Simulation summary

* Ru₂CoNiAl₄ (100) (I4/mmm), 8.3 Å thick layer: HSE06 WF 4.84 eV
* TiPtS₄ (P3̄m1): r²SCAN+D3(BJ) density of states N(E) averaged over approximately EF ± 0.4 eV 0.145 states/eV per atom